Calculated properties

At the PBEsol+D3 level, a freestanding sheet of rhombohedral Bi2Se3 (R-3m) (thickness of 2 layers) shows an electron affinity of 5.15 eV. According to HSE06@PBE, the YKF4(11-20) surface (R-3m) (5.9 Å thin film) has an electron affinity of 1.28 eV. At the PBE level, the ZnSiP2(11-20) surface (R3m) (3.8 Å thin film) shows an electron affinity of 4.29 eV. At the PBE0@PBE level, the Zn2Cd2Se3Te(0 1 0) surface (Cm) (6.3 Å thin film) shows an electron affinity of 3.19 eV. At the PBE+D3(BJ) level, a freestanding sheet of MoWS2Se2 (Pm) (thickness of 2 layers) shows an electron affinity of 3.99 eV. According to LDA, a freestanding sheet of Y2GeI2 (R-3m) (thickness of 2 layers) has an electron affinity of 4.67 eV. At the PBE level, the (001) surface of diamond-cubic Ge (Fd-3m) (4.3 Å film, hydrogen-capped) shows an electron affinity of 3.39 eV. According to LDA, the (010) surface of HfSiO4 (Cmmm) (6.5 Å film) has an electron affinity of 5.64 eV. According to HSE06@PBE, the (11-20) surface of wurtzite ZnS (P63mc) (3.8 Å film) has an electron affinity of 2.96 eV. Experiment gives ZnS (zincblende, F-43m) an electron affinity of 3.9 eV. At the HSE06@PBE level, a sheet of W2MoS6 shows an electron affinity of 3.46 eV. According to LDA, the GaIn2As3(11-20) surface (P3m1) (6.4 Å thin film) has an electron affinity of 4.87 eV. At the PBE0@PBE level, the (11-20) surface of Al2O3 (R-3) (9.6 Å film) shows an electron affinity of 2.83 eV. In experiments on Al2O3 (phase not stated), the electron affinity is 1.92 eV.